Calculated properties

compound & symmetry & theory & states at Fermi level with spin-orbit coupling [per eV per atom] \\
\hline
ZrPdAuIn & F-43m & r2SCAN & 0.41 \\